Calculated properties

Q: What does HSE06 hybrid DFT give for Hg2Zn2SeTe3 (P-4m2) (remark: without LO-TO splitting)?
A: The ω_max(Γ) is 188 cm-1.

Q: What does PET-OMAD-S (machine-learned potential) give for ordered SrMg0.5Zn0.5 (P4mm)?
A: The frequency of the lowest Γ-point optical mode (negative values denote imaginary frequencies) is 56.73 cm-1.